Calculated properties

[PBEsol] LiFe6Ge4 (R-3m), (0001) surface, 12.8 Å film: mean distance to the nearest neighbour = 2.434 Å, distance between the film's outermost nuclei = 11.53 Å, shortest distance between two atoms = 2.417 Å
[r²SCAN] HfSi₂C₃ (Cmc2₁, orthorhombic), (110) face, 14.9 Å thin film: mean distance to the nearest neighbour = 1.902 Å, distance between the film's outermost nuclei = 13.39 Å, shortest distance between two atoms = 1.777 Å
[PBE] intermetallic AuAg (R3̄m, rhombohedral), (101̄0) face, 6.8 Å thin film: mean distance to the nearest neighbour = 2.812 Å, distance between the film's outermost nuclei = 5.169 Å, shortest distance between two atoms = 2.753 Å
[PBEsol] intermetallic NaYBi (I4/mmm, tetragonal), (100) face, 7.2 Å thin film: mean distance to the nearest neighbour = 3.138 Å, distance between the film's outermost nuclei = 5.492 Å, shortest distance between two atoms = 3.079 Å
[PBE+D3(BJ)] ScCuAsCl (R3m, rhombohedral), isolated sheet, 2 layers thick: mean distance to the nearest neighbour = 2.465 Å, height between the outermost atoms = 11.00 Å, mean spacing of the layers = 7.016 Å
[PBEsol] lanthanum yttrium oxide (LaY₃O₆) (Cm, monoclinic), (010) face, 7.3 Å thin film: mean distance to the nearest neighbour = 2.193 Å, distance between the film's outermost nuclei = 6.481 Å, shortest distance between two atoms = 2.082 Å
[PBE] 1T-iridium ditelluride, (101̄0) face, 6.8 Å thin film: mean distance to the nearest neighbour = 2.609 Å, distance between the film's outermost nuclei = 5.287 Å, shortest distance between two atoms = 2.585 Å
[PBE] palladium ditelluride (Pa3̄, cubic), (001) face, 13.4 Å thin film: mean distance to the nearest neighbour = 2.738 Å, distance between the film's outermost nuclei = 11.90 Å, shortest distance between two atoms = 2.724 Å